formula & symmetry & functional & remark & top zone-centre optical mode [cm-1] \\
\hline
Al$_7$Ag & P$\bar{1}$, #2 & PET-OMAD-S (machine-learned potential) & without LO-TO splitting & 310 \\
In4P3Sb & I-42m & PBEsol & without LO-TO splitting & 319 \\